| Compound | Symmetry | System | Functional | Remark | Result |
|---|---|---|---|---|---|
| tetragonal V₂Ir₃Zn | No. 123 | gold replacing zinc (Au_Zn), 1 in 4 | rev-vdW-DF2 | - | density of electronic states g(E) within roughly 0.4 eV on either side of the Fermi level 0.904 states/eV per atom |
| hexagonal Rh₅Pt | No. 189 | neutral rhodium vacancy (V_Rh) (next to 2 Pt and 10 Rh), 36-atom cell | DFT-PBEsol | - | density of electronic states g(E) within roughly 0.4 eV on either side of the Fermi level 1.685 states/eV per atom |
| Hf2Nb2TiC5 | R-3m | Zr substituting for Hf, 25% Zr | DFT-r2SCAN | - | density of electronic states g(E) within roughly 0.4 eV on either side of the Fermi level 0.237 states/eV per atom |
| tetragonal Pd₆CuGa | No. 123 | neutral antisite palladium on the gallium sublattice (Pd_Ga), 32-atom cell | r2SCAN+rVV10 | - | density of electronic states g(E) within roughly 0.4 eV on either side of the Fermi level 0.880 states/eV per atom |
| hexagonal HfZrCS | No. 187 | - | DFT-HSE06 | - | density of electronic states g(E) within roughly 0.4 eV on either side of the Fermi level 0.177 states/eV per atom |
| full-Heusler MnCo₂Si | - | rhenium replacing cobalt (Re_Co), 1 in 16 | DFT-r2SCAN | doubtful | density of electronic states g(E) within roughly 0.4 eV on either side of the Fermi level 0.296 states/eV per atom; total spin magnetic moment of the cell 38 μ_B; maximum local spin moment 3.243 μ_B |
| hexagonal WRh₃ | No. 194 | indium replacing tungsten (In_W), 1 in 6 | DFT-HSE06 | doubtful: the average over energy may be far from the value at the Fermi level itself, and can even change the other way | density of electronic states g(E) within roughly 0.4 eV on either side of the Fermi level 0.523 states/eV per atom |
| tetragonal Zr₅Co₂Ga | No. 140 | - | DFT (LDA) | - | density of electronic states g(E) within roughly 0.4 eV on either side of the Fermi level 1.199 states/eV per atom |
| cubic Mg₄LaY | No. 216 | - | DFT-PBEsol | - | density of electronic states g(E) within roughly 0.4 eV on either side of the Fermi level 1.052 states/eV per atom |
| orthorhombic HfIrRhNi | No. 47 | - | r2SCAN+rVV10 | - | density of electronic states g(E) within roughly 0.4 eV on either side of the Fermi level 0.790 states/eV per atom |
| rhombohedral NbMo₇ | No. 166 | neutral niobium vacancy (V_Nb), 32-atom cell | r2SCAN+SOC | - | density of electronic states g(E) within roughly 0.4 eV on either side of the Fermi level 0.569 states/eV per atom |
| HfGa7 | Fm-3m | Pb substituting for Ga (next to 12 Ga), 1 in 28 | DFT-HSE06 | - | density of electronic states g(E) within roughly 0.4 eV on either side of the Fermi level 0.383 states/eV per atom |
| ScTiCo2 | P4/mmm | Nb substituting for Sc, 1 in 8 | DFT-PBEsol | - | density of electronic states g(E) within roughly 0.4 eV on either side of the Fermi level 0.892 states/eV per atom; spin polarization near the Fermi level 7.97 %; total spin magnetic moment of the cell 7.514 μ_B; maximum local spin moment 0.625 μ_B |
| RuZn4 | I4/m | - | HISS | - | density of electronic states g(E) within roughly 0.4 eV on either side of the Fermi level 0.182 states/eV per atom |
| monoclinic Mg₂RhCoSb₂ | No. 15 | iron replacing rhodium (Fe_Rh), 1 in 4 | HISS | - | density of electronic states g(E) within roughly 0.4 eV on either side of the Fermi level 0.181 states/eV per atom; spin polarization near the Fermi level 30.86 %; total spin magnetic moment of the cell 10.26 μ_B; maximum local spin moment 2.854 μ_B |
| hexagonal Sr₃Ca₂Al₅Sn | No. 187 | cadmium replacing calcium (Cd_Ca), 25% Cd | WC | - | density of electronic states g(E) within roughly 0.4 eV on either side of the Fermi level 0.469 states/eV per atom |